r2SCAN gives ruthenium-99 Mössbauer spectra of RuVTa3 (C2/m) a Ru isomer shift relative to Ru metal of 0.01 mm/s, a Mössbauer quadrupole coupling of ruthenium of 0.33 mm/s, a principal component of the electric field gradient at the ruthenium site of 4.21 ×10²¹ V/m² and a η_Q(Ru) of 0.50. r2SCAN gives Fe2La2Si2N (C2/m) a formation energy of -0.8 eV/atom. r2SCAN predicts that PtFe2Mo (I-4m2) has a worst-axis ρ_0λ of 16.7 ×10⁻¹⁶ Ω m² and a spin polarization P of the electric current of -39 %. r2SCAN predicts that PuWN3 (R3c) has an average Bader volume of Pu of 17.3 Å3, an average Bader volume of W of 9.7 Å3 and an average Bader volume of N of 11.9 Å3. r2SCAN+rVV10 predicts that MgSb (Pbca) has an atomic volume of 28 Å3/atom. r2SCAN predicts that Mn8MoTa3 (P3m1) has a principal component of the electric field gradient at the molybdenum site of 3.70 ×10²¹ V/m², a η_Q(Mo) of 0.59, an absolute value of eQV_zz/h at the molybdenum nucleus of 1.97 MHz and a highest Mo NQR frequency of 0.557 MHz. r2SCAN gives GaPtPdBa (R3m) (remark: metallic, and in good metals electrons carry most of the heat) a bulk/shear modulus ratio of 2.83, a longitudinal wave velocity of 3.28 km s⁻¹, a transverse elastic wave velocity v_t of 1.61 km s⁻¹, an average speed of sound of 1.81 km s⁻¹, a Debye temperature T_D of 188 K and a theoretical minimum κ_L of 0.44 W/mK. r2SCAN predicts that In2Ag10Ba (Fmmm) has a free-carrier plasma frequency of 4.69 eV, an rms band velocity at the Fermi level of 7.75 ×10⁵ m/s, a λ × ρ_0 of 18.4 ×10⁻¹⁶ Ω m², a smallest principal plasma frequency of 4.13 eV, an ω_p,max of 5.08 eV and a product of resistivity and electron mean free path along the most favourable axis of 16.3 ×10⁻¹⁶ Ω m².